Computed values

formula  symmetry  method  result
Pd₄Sn₃ intermetallic  I4/mmm, No. 139  DFT (r2SCAN)  average Pd Bader charge -0.45 e; average Sn Bader charge 0.60 e
Ti₃Rh₂Pt intermetallic  Cmmm, No. 65  DFT (r2SCAN)  average Ti Bader charge 1.41 e; average Rh Bader charge -1.27 e; average Pt Bader charge -1.70 e
CuZn2MnSe4  I-42m  DFT (r2SCAN)  average Cu Bader charge 0.50 e; average Zn Bader charge 0.82 e; average Mn Bader charge 1.13 e; average Se Bader charge -0.82 e
Mn2InCr3Se8  R-3m  DFT (r2SCAN)  average Mn Bader charge 1.15 e; average In Bader charge 1.26 e; average Cr Bader charge 1.29 e; average Se Bader charge -0.93 e
ZnGa₆Al₂ intermetallic  P6̄m2, No. 187  DFT (r2SCAN)  average Zn Bader charge 0.04 e; average Ga Bader charge -0.13 e; average Al Bader charge 0.36 e
scandium rhodium arsenide Sc₃Rh₇As₄  C2/m, No. 12  DFT (r2SCAN)  average Sc Bader charge 1.64 e; average Rh Bader charge -0.51 e; average As Bader charge -0.34 e
ScNbCr₄ intermetallic  F4̄3m, No. 216  DFT (r2SCAN)  average Sc Bader charge 1.47 e; average Nb Bader charge 0.40 e; average Cr Bader charge -0.47 e
Au2GeS3  Cmc21  r2SCAN+rVV10  average Au Bader charge 0.17 e; average Ge Bader charge 1.40 e; average S Bader charge -0.58 e
PaO(PO₄)  C2/c, No. 15  DFT (r2SCAN)  average Pa Bader charge 3.13 e; average P Bader charge 3.90 e; average O Bader charge -1.41 e
zirconium niobium aluminum carbide ZrNbAlC  P6₃mc, No. 186  DFT (r2SCAN)  average Zr Bader charge 1.49 e; average Nb Bader charge 1.10 e; average Al Bader charge -0.60 e; average C Bader charge -1.99 e
cesium thallium neptunium selenide Cs₃TlNp₂Se₆  C2/m, No. 12  r2SCAN+rVV10  average Cs Bader charge 0.78 e; average Tl Bader charge 0.51 e; average Np Bader charge 1.90 e; average Se Bader charge -1.11 e
Cs2HfCl4F2  C2/m  r2SCAN+rVV10  average Cs Bader charge 0.89 e; average Hf Bader charge 2.64 e; average Cl Bader charge -0.72 e; average F Bader charge -0.77 e
ZrTa₅ intermetallic  Cmmm, No. 65  DFT (r2SCAN)  average Zr Bader charge 0.91 e; average Ta Bader charge -0.18 e
magnesium iron germanide MgFeGe₄  I4/mcm, No. 140  DFT (r2SCAN)  average Mg Bader charge 1.61 e; average Fe Bader charge -0.25 e; average Ge Bader charge -0.34 e
palladium technetium fluoride PdTcF₆  R3̄, No. 148  DFT (r2SCAN)  average Pd Bader charge 1.38 e; average Tc Bader charge 2.45 e; average F Bader charge -0.64 e
europium osmium oxide Eu₃Os₂O₁₀  C2/m, No. 12  DFT (r2SCAN)  average Eu Bader charge 2.06 e; average Os Bader charge 2.40 e; average O Bader charge -1.10 e